At the HISS level, defect complex of an oxygen vacancy and an added hydrogen atom near the a-La2O3/a-SiO2 heterointerface (in the amorphous SiO2, 0.3 Å away from interface 1) (remark: one site in one model; shallow levels aren't counted; the passivant doesn't stay bonded at the defect; includes a wider rearrangement of the stack; its depth differs with its charge) shows a stable charge state at the VBM of amorphous La2O3 of 3 e and a charge state of lowest formation energy at the conduction band minimum of amorphous La2O3 of -1 e.

At the TASK level, vacant O site near the boundary between non-crystalline La2O3 and non-crystalline HfO2 (d = 4.1 Å from interface 2 into a-HfO2, local coordination 3 × Hf) (remark: one site in one model; shallow levels aren't counted; a nearby site is lower; a lower state of another sort isn't counted; a lower structure may be missing) shows a stable charge state at the VBM of amorphous La2O3 of 2 e and a charge state of lowest formation energy at the conduction band minimum of amorphous La2O3 of -2 e.